First-principles data

DFT-HSE06 run on Zr2CrMnCo2 (No. 63), -1.5% biaxial strain in the (100) plane (remark: doubtful: it relaxed to a cell whose proportions differ from the given one's by over 8%) finished: computed Eg = 0.00 eV